{"compound": "amorphous InGaZnO4", "system": "O atom (neighbours Ga at 1.90 Å (which has 4 O), Ga at 1.90 Å (4 O), Zn at 2.09 Å (4 O), Zn at 2.20 Å (5 O); 2.72 Å from the defect) at an O vacancy (charge +2; the missing O was bonded to 1 Ga and 3 Zn; nearest metals Zn at 2.1 Å, Zn at 2.6 Å, Zn at 2.7 Å, Ga at 2.9 Å and In at 3.5 Å)", "method": "r2SCAN", "remark": "not checked against measurements; a learned potential made the glass; without the cell's charged background, about 0.2 eV higher per unit of positive charge; with the core hole its sign may differ", "initial-state O 1s binding-energy shift (relative to its element's mean in the defect-free film) [eV]": 0.30, "initial-state O 1s binding-energy shift (relative to the same atom without the defect) [eV]": 0.84}